First-principles data

dissociative electron attachment to gas-phase HfCl2(NH2) yielding HfCl(NH2)⁻ + Cl by r2SCAN-D4//ωB97X-D3(BJ) (remark: not checked against measurements) → thermochemical threshold energy at 0 K 4.80 eV
electron-induced dipolar dissociation of gaseous MoBr2(CO)4 into Br⁻ and MoBr(CO)4⁺ by PBE0-D3(BJ)//ωB97X-D3(BJ) (remark: not checked against measurements; a ground state's spin is unsure) → thermochemical threshold energy at 0 K 7.24 eV
gas-phase negative ion formation via e⁻ + SiF2 → SiF + F⁻ by B2GP-PLYP-D3(BJ)//ωB97X-D3(BJ) (remark: not checked against measurements) → thermochemical threshold energy at 0 K 3.19 eV
gas-phase negative ion formation via e⁻ + MoO2I → MoO2 + I⁻ by r2SCAN-D4//ωB97X-D3(BJ) (remark: not checked against measurements) → thermochemical threshold energy at 0 K 0.27 eV
the gas-phase dissociative electron attachment e⁻ + FeH → Fe⁻ + H by r2SCAN-D4//ωB97X-D3(BJ) (remark: not checked against measurements) → thermochemical threshold energy at 0 K 1.84 eV
dissociative electron attachment to gas-phase PdH2 yielding PdH⁻ + H by r2SCAN-D4//ωB97X-D3(BJ) (remark: not checked against measurements; a species has a lower, rearranged form) → thermochemical threshold energy at 0 K 0.06 eV
gas-phase negative ion formation via e⁻ + PH2(SH) → PH(SH) + H⁻ by B2GP-PLYP-D3(BJ)//ωB97X-D3(BJ) (remark: not checked against measurements) → thermochemical threshold energy at 0 K 2.58 eV
gas-phase dissociative ionization e⁻ + BMeBr → BMe + Br⁺ + 2 e⁻ by PBE0-D3(BJ)//ωB97X-D3(BJ) (remark: not checked against measurements) → thermochemical threshold energy at 0 K 15.35 eV
the gas-phase dissociative electron attachment e⁻ + C2H3Cl → CH2CCl + H⁻, parent molecule: chloroethylene by B2GP-PLYP-D3(BJ)//ωB97X-D3(BJ) (remark: not checked against measurements) → thermochemical threshold energy at 0 K 4.05 eV
gas-phase dissociative ionization e⁻ + CH2OMe → OCH3⁺ (rearranged) + CH2 + 2 e⁻, parent molecule: methoxymethyl radical by CCSD(T)//ωB97X-D3(BJ) (remark: not checked against measurements) → thermochemical threshold energy at 0 K 11.28 eV
gas-phase dissociative electron attachment e⁻ + SbH2(NMe2) → SbH(NMe2)⁻ + H by r2SCAN-D4//ωB97X-D3(BJ) (remark: not checked against measurements) → thermochemical threshold energy at 0 K 1.49 eV
the gas-phase ion-pair formation e⁻ + AsBr3 → AsBr2⁺ + Br⁻ + e⁻ by B2GP-PLYP-D3(BJ)//ωB97X-D3(BJ) (remark: not checked against measurements) → thermochemical threshold energy at 0 K 7.64 eV
dissociative electron attachment to gas-phase SnCl2Br yielding SnCl2⁻ + Br by PBE0-D3(BJ)//ωB97X-D3(BJ) (remark: not checked against measurements) → thermochemical threshold energy at 0 K -0.17 eV
gas-phase dissociative ionization e⁻ + GeCl(NMe2)2 → GeCl(NMe2)⁺ + NMe2 + 2 e⁻ by B2GP-PLYP-D3(BJ)//ωB97X-D3(BJ) (remark: not checked against measurements) → thermochemical threshold energy at 0 K 9.36 eV
gas-phase reaction e + TaF3Cl → TaF2Cl + F⁺ + 2e by B2GP-PLYP-D3(BJ)//ωB97X-D3(BJ) (remark: not checked against measurements) → thermochemical threshold energy at 0 K 23.13 eV
gas-phase dissociative electron attachment e⁻ + ZnH(iPr) → ZnH⁻ + iPr by CCSD(T)//ωB97X-D3(BJ) (remark: not checked against measurements) → thermochemical threshold energy at 0 K 2.00 eV
gas-phase dissociative electron attachment e⁻ + CF3CH2CHF2 → CHF2CH2⁻ (as loosely held pieces) + CF3, parent molecule: 1,1,1,3,3-pentafluoropropane by r2SCAN-D4//ωB97X-D3(BJ) (remark: not checked against measurements) → thermochemical threshold energy at 0 K 2.22 eV
gas-phase dissociative electron attachment e⁻ + SiH3(OSiMe3) → SiH2(OSiMe3)⁻ + H by PBE0-D3(BJ)//ωB97X-D3(BJ) (remark: not checked against measurements) → thermochemical threshold energy at 0 K 2.52 eV
dissociative ionization of gas-phase RuOF3 by electron impact to give RuF3⁺ + O + 2e⁻ by ωB97M-V//ωB97X-D3(BJ) (remark: not checked against measurements; a ground state's spin is unsure) → thermochemical threshold energy at 0 K 14.44 eV
the gas-phase dissociative electron attachment e⁻ + InMe3(OH2) → InMe2(OH2)⁻ (as loosely held pieces) + CH3 by B2GP-PLYP-D3(BJ)//ωB97X-D3(BJ) (remark: not checked against measurements) → thermochemical threshold energy at 0 K 1.37 eV
gas-phase dissociative electron attachment e⁻ + WO2Me → W(O)Me + O⁻ by PBE0-D3(BJ)//ωB97X-D3(BJ) (remark: not checked against measurements) → thermochemical threshold energy at 0 K 5.90 eV
gas-phase negative ion formation via e⁻ + RuF2(NH2) → RuF(NH2) + F⁻ by CCSD(T)//ωB97X-D3(BJ) (remark: not checked against measurements; a ground state's spin is unsure) → thermochemical threshold energy at 0 K 0.55 eV
fragmentation of gaseous Mo(PH3) into Mo⁻ and PH3 upon electron attachment by r2SCAN-D4//ωB97X-D3(BJ) (remark: not checked against measurements; a species has a lower, rearranged form) → thermochemical threshold energy at 0 K -0.13 eV
the gas-phase dissociative electron attachment e⁻ + GaCl(OH)2 → Ga(OH)2 + Cl⁻ by r2SCAN-D4//ωB97X-D3(BJ) (remark: not checked against measurements) → thermochemical threshold energy at 0 K 0.63 eV
gas-phase reaction e + MoSF3 → MoF3 + S⁺ + 2e by B2GP-PLYP-D3(BJ)//ωB97X-D3(BJ) (remark: not checked against measurements) → thermochemical threshold energy at 0 K 14.29 eV
dissociative ionization of gas-phase WH2Cl3 by electron impact to give WH2Cl2⁺ + Cl + 2e⁻ by PBE0-D3(BJ)//ωB97X-D3(BJ) (remark: not checked against measurements; a structure keeps a stray imaginary mode) → thermochemical threshold energy at 0 K 11.79 eV
gas-phase negative ion formation via e⁻ + InI2 → InI + I⁻ by ωB97M-V//ωB97X-D3(BJ) (remark: not checked against measurements) → thermochemical threshold energy at 0 K -1.99 eV
the gas-phase dissociative electron attachment e⁻ + InOI → InO⁻ + I by PBE0-D3(BJ)//ωB97X-D3(BJ) (remark: not checked against measurements) → thermochemical threshold energy at 0 K 0.10 eV
the gas-phase dissociative ionization e⁻ + AlH → Al⁺ + H + 2 e⁻ by ωB97M-V//ωB97X-D3(BJ) (remark: not checked against measurements) → thermochemical threshold energy at 0 K 8.77 eV
the gas-phase ion-pair formation e⁻ + CH2CN → CH2C⁻ + N⁺ + e⁻, parent molecule: cyanomethyl radical by CCSD(T)//ωB97X-D3(BJ) (remark: not checked against measurements) → thermochemical threshold energy at 0 K 20.31 eV
the gas-phase dissociative electron attachment e⁻ + MoO2(acac)2 → MoO2(acac)⁻ + acac, acac: acetylacetonato by r2SCAN-D4//ωB97X-D3(BJ) (remark: not checked against measurements; a ground state's spin is unsure) → thermochemical threshold energy at 0 K 1.81 eV
the gas-phase dissociative ionization e⁻ + Ag(PMe3) → Ag⁺ + PMe3 + 2 e⁻ by CCSD(T)//ωB97X-D3(BJ) (remark: not checked against measurements) → thermochemical threshold energy at 0 K 8.08 eV